Simulation summary

1. Sc4HfCu5 in P4/mmm: r²SCAN+SOC (remark: doubtful: it includes the strain energy of another functional's geometry) ΔEf -0.2 eV per atom
2. Ag2 Ba2 Cu2 S3 Se1 in Cm: MACE-MPA-0 (machine-learned potential) ΔEf -0.9 eV per atom
3. Hf3ZnO in Cmcm: DFT-PBEsol ΔEf -1.2 eV per atom
4. Al2 As1 In4 N5 in Cm: MACE-MPA-0 (machine-learned potential) ΔEf -0.3 eV per atom
5. Al1 Ge2 La1 Ti1 in I-4m2: r²SCAN+SOC (remark: doubtful: it includes the strain energy of another functional's geometry) ΔEf -0.7 eV per atom
6. CsRbTe3 in Cmc21: DFT-PBEsol ΔEf -0.7 eV per atom
7. Co1 In2 in I4/mcm: DFT (LDA) (remark: doubtful: it includes the strain energy of another functional's geometry) ΔEf -0.1 eV per atom
8. CaMgHg2Zn3S7 in Cm: optB88-vdW (remark: doubtful: it includes the strain energy of another functional's geometry) ΔEf -1.1 eV per atom
9. Al3 Ir1 Ta2 in P63/mmc: DFT (r2SCAN) ΔEf -0.7 eV per atom
10. Ag2 K1 O4 Rb1 in Amm2: SCAN ΔEf -0.8 eV per atom
11. Fe2 Si1 in P4/mmm: BEEF-vdW (remark: doubtful: it includes the strain energy of another functional's geometry) ΔEf -0.3 eV per atom; vs lab value: Fe2 Si1 (phase not stated): formation enthalpy = -77.9 kJ/mol
12. Ca1 Ga4 in C2/m: DFT-PBEsol ΔEf -0.4 eV per atom